Computed values

When TiSi$_3$O$_8$ (space group R3m) ([0001], [1$\bar{1}$00] shear strain component = +2.25%) is calculated with LDA, the energy relative to the unstrained cell is 0.829 meV/atom and the shear stress is 0.638 GPa.
We ran PBE on InGaAlN$_3$ (space group Cm) (-2.4% [100] uniaxial strain) and found that its energy relative to the unstrained cell is 5.459 meV/atom and its uniaxial stress, positive in tension is -5.660 GPa.
We ran PET-MAD-S 1.6 (machine-learned potential) on HfWC$_2$ (space group R$\bar{3}$m) (biaxial ε$_∥$ = +2.4%, (11$\bar{2}$0) plane) and found that its energy relative to the unstrained cell is 19.44 meV/atom and its mean in-plane stress, positive in tension is 11.13 GPa.
We ran SevenNet-l3i5 (machine-learned potential) on NbMo$_7$N$_8$ (space group P3m1) (-3% [0001] uniaxial strain, lateral dimensions fixed) and found that its energy relative to the unstrained cell is 19.03 meV/atom and its uniaxial stress, positive in tension is -19.71 GPa.
We ran MACE-MPA-0 (machine-learned potential) on TaNbO5 (space group Pmm2) (+1.2% shear strain between [100] and [010]) and found that its energy relative to the unstrained cell is 0.161 meV/atom and its shear stress is 0.288 GPa.
When Ge3SiO8 (space group R-3) (+2.4% biaxial strain in the (0001) plane, other dimensions held) is calculated with rigid-ion Morse (force field), the energy relative to the unstrained cell is 20.28 meV/atom and the mean in-plane stress, positive in tension is 14.60 GPa.
We ran SevenNet-l3i5 (machine-learned potential) on ZrMoN2 (space group P-6m2) (+3% biaxial strain in the (0001) plane, other dimensions held) and found that its energy relative to the unstrained cell is 42.17 meV/atom and its mean in-plane stress, positive in tension is 18.45 GPa.
We ran GFN1-xTB (tight binding) on Ti$_8$CN$_3$ (space group C222) (biaxial ε$_∥$ = +3.6%, (001) plane) and found that its energy relative to the unstrained cell is 25.96 meV/atom and its mean in-plane stress, positive in tension is 8.950 GPa.
We ran PET-OMat-S (machine-learned potential) on Co$_2$AgCu$_2$ (space group R$\bar{3}$m) ((0001) plane strained biaxially by +2.4%, remaining dimensions unchanged) and found that its energy relative to the unstrained cell is 15.06 meV/atom and its mean in-plane stress, positive in tension is 7.361 GPa.
We ran PET-OMAD-S (machine-learned potential) on RbNaCO3 (space group P3m1) (-1.5% uniaxial strain along [0001]) and found that its energy relative to the unstrained cell is 0.337 meV/atom and its uniaxial stress, positive in tension is -0.453 GPa.
We ran PBE on alarsite (AlAsO$_4$) (-0.8% [0001] uniaxial strain) and found that its energy relative to the unstrained cell is 0.242 meV/atom and its uniaxial stress, positive in tension is -0.580 GPa.
We ran SevenNet-l3i5+D3(BJ) (machine-learned potential) on HgCdS$_2$ (space group P6$_3$mc) ([0001], [11$\bar{2}$0] shear strain component = +1.5%) and found that its energy relative to the unstrained cell is 0.180 meV/atom and its shear stress is 0.150 GPa.
When W$_3$AlMo$_2$N$_6$ (space group Cm) ([001], [010] shear strain component = +1.5%) is calculated with PET-MAD-S 1.6 (machine-learned potential), the energy relative to the unstrained cell is 1.328 meV/atom and the shear stress is 2.867 GPa.
When Mg$_2$Cu$_5$ (space group I4/mmm) ((001) plane strained biaxially by +3%, remaining dimensions unchanged) is calculated with PBE (remark: doubtful), the energy relative to the unstrained cell is 12.88 meV/atom.
When Ti$_3$HfCN$_3$ (space group Amm2) (biaxial ε$_∥$ = +2.25%, (100) plane) is calculated with PET-OMat-S (machine-learned potential), the energy relative to the unstrained cell is 16.02 meV/atom and the mean in-plane stress, positive in tension is 10.84 GPa.
We ran Buckingham (force field) on TiO$_2$(B) (space group C2/m) (+2% [010] uniaxial strain, lateral dimensions fixed) and found that its energy relative to the unstrained cell is 4.941 meV/atom and its uniaxial stress, positive in tension is 6.401 GPa.
We ran CHGNet 0.3.0 (machine-learned potential) on a sheet of In$_2$GaSe$_2$S (uniaxial Δa/a$_0$ = -1.5%, with a the shortest lattice vector) and found that its energy relative to the unstrained cell is 0.395 meV/atom and its uniaxial stress, positive in tension is -0.259 N/m.
When TlAg$_3$Se$_2$ (space group C2/m) (biaxial ε$_∥$ = -2.4%, (001) plane) is calculated with PBE, the energy relative to the unstrained cell is 4.248 meV/atom and the mean in-plane stress, positive in tension is -1.192 GPa.
We ran PET-OMAD-S+D3(BJ) (machine-learned potential) on alpha-quartz SiO$_2$ (biaxial ε$_∥$ = -2.4%, (0001) plane) and found that its energy relative to the unstrained cell is 3.809 meV/atom and its mean in-plane stress, positive in tension is -2.176 GPa.
We ran PET-OMat-S (machine-learned potential) on a sheet of As$_4$S$_3$Se$_3$ (in-plane ε$_{xx}$ = ε$_{yy}$ = +2%) and found that its energy relative to the unstrained cell is 3.444 meV/atom and its mean in-plane stress, positive in tension is 0.731 N/m.
We ran r²SCAN on WMo2Si6 (space group C222) (-1.6% uniaxial strain along [001]) and found that its energy relative to the unstrained cell is 4.258 meV/atom and its uniaxial stress, positive in tension is -6.403 GPa.
We ran CHGNet 0.3.0 (machine-learned potential) on Sr2RuO2S2 (space group I4/mmm) (-0.75% biaxial strain in the (110) plane) and found that its energy relative to the unstrained cell is 0.722 meV/atom and its mean in-plane stress, positive in tension is -0.876 GPa.
When Mg$_7$SiN$_6$ (space group Ibam) (biaxial ε$_∥$ = -0.8%, (001) plane) is calculated with PBE, the energy relative to the unstrained cell is 1.183 meV/atom and the mean in-plane stress, positive in tension is -1.980 GPa.
When Ge3N4 (space group P31c) (+2% biaxial strain in the (10-10) plane) is calculated with PBEsol, the energy relative to the unstrained cell is 10.06 meV/atom and the mean in-plane stress, positive in tension is 6.361 GPa.
When Ba$_3$ZrHf$_2$O$_9$ (space group P4/mmm) (-3% [001] uniaxial strain) is calculated with LDA, the energy relative to the unstrained cell is 15.15 meV/atom and the uniaxial stress, positive in tension is -11.77 GPa.
We ran MACE-MPA-0 (machine-learned potential) on Co$_2$Pd$_3$Si$_{10}$ (space group I4/mmm) (biaxial ε$_∥$ = -1.6%, (001) plane) and found that its energy relative to the unstrained cell is 2.261 meV/atom and its mean in-plane stress, positive in tension is -1.536 GPa.
When BaSrZr2O6 (space group Amm2) (+3.38% shear strain between [100] and [010]) is calculated with MACE-MPA-0 (machine-learned potential), the energy relative to the unstrained cell is 3.900 meV/atom and the shear stress is 2.444 GPa.
When ZrMoS$_4$ (space group P$\bar{6}$m2) (+1.5% [11$\bar{2}$0] uniaxial strain, lateral dimensions fixed) is calculated with PBE+D3(BJ), the energy relative to the unstrained cell is 1.955 meV/atom and the uniaxial stress, positive in tension is 2.343 GPa.
We ran PBEsol on Pb6SSe2Te3 (space group C2/m) (+2.4% biaxial strain in the (001) plane) and found that its energy relative to the unstrained cell is 7.143 meV/atom and its mean in-plane stress, positive in tension is 1.554 GPa.
We ran PET-OMAD-S (machine-learned potential) on Ti$_2$VTa$_2$C$_5$ (space group R$\bar{3}$m) (biaxial ε$_∥$ = -1.5%, (0001) plane) and found that its energy relative to the unstrained cell is 7.475 meV/atom and its mean in-plane stress, positive in tension is -8.102 GPa.
When Ga$_2$TeSe (space group P$\bar{3}$m1) (+1.5% [1$\bar{1}$00] uniaxial strain, lateral dimensions fixed) is calculated with PBE+D3(BJ), the energy relative to the unstrained cell is 1.324 meV/atom and the uniaxial stress, positive in tension is 1.168 GPa.
When Si$_3$CGe$_2$ (space group Cm) (biaxial ε$_∥$ = +1%, (010) plane) is calculated with PET-OMat-S (machine-learned potential), the energy relative to the unstrained cell is 2.202 meV/atom and the mean in-plane stress, positive in tension is 1.996 GPa.